[PBE0@PBE] orthorhombic GeF2 [Pnma, no. 62], under biaxial strain of +3% in the (010) plane: computed Eg = 5.9 eV
[r²SCAN] cubic Rb [Im-3m, no. 229]: bulk modulus K = 3 GPa; vs observed: bulk modulus = 2.61 GPa (isothermal, diamond anvil cell XRD)